First-principles data

Compound & Method & Remark & Formation energy [eV/atom] \\
\hline
amorphous Si50La41Ti9 oxynitride with 33% N & r²SCAN & a learned potential made the glass & -2.652 \\